First-principles data

At the HSE06+D3 level, H2Sb2ZrO6 (P-3m1) shows a density of 4.072 g/cm³, a mean distance to the nearest neighbour of 1.812 Å, a lattice constant a of 5.972 Å and a mean distance from the Sb site to its 4 nearest neighbours of 1.812 Å.

According to r2SCAN meta-GGA, Sr2SiGeN4 (I-4) has a density of 5.027 g/cm³, a mean distance to the nearest neighbour of 1.983 Å, a lattice constant a of 5.536 Å, a lattice constant c of 7.157 Å, a mean distance from Ge to its 4 nearest neighbours of 1.871 Å and a mean distance from Si to its 4 nearest neighbours of 1.760 Å.

According to r2SCAN meta-GGA, hexagonal HgCu (P-6m2) has a density of 12.78 g/cm³, a mean distance to the nearest neighbour of 2.730 Å, a lattice constant a of 3.101 Å, a lattice constant c of 4.122 Å and a mean distance from the Hg site to its 12 nearest neighbours of 2.916 Å.

According to r2SCAN meta-GGA, TaNb2Os3Rh6 (C2/m) has a density of 14.76 g/cm³, a mean distance to the nearest neighbour of 2.727 Å, a lattice constant a of 9.545 Å, a lattice constant b of 5.458 Å, a lattice constant c of 6.718 Å and a β of the conventional cell of 90.79 °.